With r2SCAN, we obtain for PbPu(AsO4)2 (C2/m) an E_f of -1.89 eV/atom.
With r2SCAN, we obtain for Ca2La4Ti5O18 (R-3m) an E_f of -3.53 eV/atom.
With r2SCAN+U, we obtain for Mg30NiAlO32 (P4/mmm) an E_f of -2.98 eV/atom.
Calculations on Mg2ZnAl9 (P4/mmm) with r2SCAN yield an E_f of 0.03 eV/atom.
Calculations on LiHgPu2O8 (Cmmm) with r2SCAN yield an E_f of -2.09 eV/atom.
Calculations on Cs3Rb3MgCl8 (R-3m) with r2SCAN+rVV10 yield an E_f of -2.26 eV/atom.
Calculations on CsTl2AgCl4 (Cmcm) with r2SCAN+rVV10 yield an E_f of -1.33 eV/atom.
With r2SCAN, we obtain for RuAuZn (P4/nmm) an E_f of -0.11 eV/atom.
Calculations on Ca5Sn2N6 (C2/m) with r2SCAN yield an E_f of -0.70 eV/atom.
Calculations on Co2P2O7·2H2O (P2_1/c) with r2SCAN+U yield an E_f of -1.78 eV/atom.
With r2SCAN, we obtain for Fe3Al4 (C2/m) an E_f of -0.25 eV/atom.
With r2SCAN, we obtain for Sc8Zn (I4/mmm) an E_f of 0.03 eV/atom.
With r2SCAN+U, we obtain for Na2VO(P2O7) (P21/c) an E_f of -2.52 eV/atom.
With r2SCAN+rVV10, we obtain for (TeCl3)(AsF6) (P2_1/c) an E_f of -1.81 eV/atom.
Calculations on V3Rh4Ge (P2_1) with r2SCAN yield an E_f of -0.47 eV/atom.
Calculations on Ag3Zn2In (Pmmn) with r2SCAN yield an E_f of -0.01 eV/atom.
With r2SCAN, we obtain for CaAl (Cmcm) an E_f of -0.26 eV/atom.
Calculations on Pt8Cu2In (C2/m) with r2SCAN yield an E_f of -0.20 eV/atom.
Calculations on Ba3Sn4Bi4 (Immm) with r2SCAN+rVV10 yield an E_f of -0.56 eV/atom.
Calculations on LiCu2Si (Fm-3m) with r2SCAN yield an E_f of -0.21 eV/atom.
With r2SCAN, we obtain for Ta2CoRh (P4/mmm) an E_f of -0.30 eV/atom.
With r2SCAN+rVV10, we obtain for ordered Cs0.5Rb0.5SnCl3 (C2/c) an E_f of -1.64 eV/atom.
With r2SCAN, we obtain for RuIr8 (I4/mmm) an E_f of -0.03 eV/atom.
Calculations on InSn3Se6 (P2_1/m) with r2SCAN+rVV10 yield an E_f of -0.41 eV/atom.